Formula, Space group, Case, Method, Result
RuSb4, "P2_1/c, monoclinic", -, HSE06 hybrid DFT, computed energy gap 0.00 eV
Ge2Te3, "R-3m, rhombohedral", (01-18) slab, GGA-PBEsol, work function φ 4.84 eV